Computed values

compound	symmetry	case	theory	result
C2F6Zn	P21/c	at 2 GPa	DSH	calculated smallest direct gap 10.67 eV
monoclinic FeTaTe3	P21/m, monoclinic	ferromagnetically ordered	DFT-LDA	net moment 0.3 μB/atom
monoclinic C2H6Cd	P21/c, monoclinic	at 2 GPa	SCAN0	calculated smallest direct gap 5.864 eV
Y3ScO6	R-3	-	MACE-MPA-0 (machine-learned potential)	shear modulus (Hill average) 63.37 GPa; Young's modulus (Hill average) 165.2 GPa; elastic constant C11 239.1 GPa; elastic constant C12 86.65 GPa; elastic constant C13 106.1 GPa; elastic constant C33 187.5 GPa
LaCmBr3Cl3	P-6	+3% uniaxial strain along [11-20], other dimensions held	r2SCAN50	net moment 0.9 μB/atom
MgHg3S4	R3m	+1% uniaxial strain along [1-100]	hybrid DFT (HSE06)	calculated band gap 0.9 eV
triclinic C20H16Br2	P-1, triclinic	at 1.5 GPa	HSE06+D3	calculated smallest direct gap 4.248 eV
monoclinic C6HF5O	Cc, monoclinic	under uniaxial strain of -1% in the [100] direction	r2SCAN+D3(BJ)	longest distance from O to its first shell of neighbours 0.975 Å; mean transverse strain 0.356 %